## Rb2PdAgF6 (I4/mmm), neutral Rb interstitial, 30-atom cell
v2-sregTM results
average DOS within approximately ±0.4 eV of the Fermi level: 0.210 states/eV per atom

## In5IrCe (P4/mmm), Mn_{Ir} center, 1/4 substitution
TM results
average DOS within approximately ±0.4 eV of the Fermi level: 0.857 states/eV per atom
spin polarization near the Fermi level: 34.16 %
largest atomic spin magnetic moment: 2.828 μB